Simulation summary

1. LaAgSi in I41md, +2.4% biaxial strain in the (001) plane, other dimensions held: HSE06 density of states within about 0.2 eV of the Fermi level 0.554 states/eV per atom, energy relative to the unstrained cell 14.46 meV/atom, mean in-plane stress, positive in tension 3.778 GPa